First-principles data

r²SCAN+rVV10 predicts that the reaction O-WCl4* + NH3 → O-WCl3(NH2)* + HCl (co-reactant's ligand exchange; following O-H* + WCl5 → O-WCl4* + HCl; the grafted W is bonded to one O and one OH of the surface) on hydroxylated (101) surface of α-cristobalite SiO2, 4.9 OH nm⁻², all single silanols (1.63 nm² cell) (remark: not checked against measurements) has a binding energy before reaction (negative if bound) of -1.68 eV, a reaction energy with both reactants and products at infinite separation of 0.17 eV, a reaction energy at the most stable site found, from separated reactants to separated products of 0.04 eV, a product-complex energy relative to the separated reactants (products adsorbed, not yet desorbed) of -0.33 eV and a desorption energy E_des (gaseous product) of 0.50 eV.